## CaIn<sub>2</sub>F<sub>6</sub> (calcium indium fluoride) (C2/c, monoclinic)
r²SCAN results
electric field gradient V<sub>zz</sub> at Ca: 1.96 ×10²¹ V/m²
calcium electric field gradient (EFG) asymmetry parameter: 0.03
magnitude of e²qQ/h at the Ca site: 1.93 MHz
position of the highest-frequency peak in the calcium NQR spectrum: 0.413 MHz
electric field gradient V<sub>zz</sub> at In: -19.4 ×10²¹ V/m²
indium electric field gradient (EFG) asymmetry parameter: 0.36

## SrEuTiO<sub>4</sub> (strontium europium titanium oxide) (I4mm, tetragonal)
r²SCAN results
electric field gradient V<sub>zz</sub> at Sr: -5.01 ×10²¹ V/m²
strontium electric field gradient (EFG) asymmetry parameter: 0.00
magnitude of e²qQ/h at the Sr site: 37.0 MHz
position of the highest-frequency peak in the strontium NQR spectrum: 6.16 MHz
electric field gradient V<sub>zz</sub> at Eu: -11.0 ×10²¹ V/m²
europium electric field gradient (EFG) asymmetry parameter: 0.00